Crystal & Symmetry & Theory & Remark & Result \\
\hline
rhombohedral Ni$_3$AgAu$_2$In$_6$ & #148 & PET-OMat-S (machine-learned potential) & - & Hill shear modulus 22.24 GPa; polycrystalline Young's modulus (Hill) 60.59 GPa; maximum zone-centre vibrational frequency of the computational cell 202.4 cm^-1; enthalpy of mixing ΔH$_{mix}$ from the P$\bar{3}$m1 end members NiAuIn$_2$ and NiAgIn$_2$ 1.894 meV atom⁻¹; Poisson's ratio (Voigt–Reuss–Hill average) 0.362; longitudinal wave speed c$_L$ in a polycrystal 3.344 km s⁻¹ \\
K2SrI4 & C2/m & SCAN & doubtful & electron effective mass m* 0.38 mₑ \\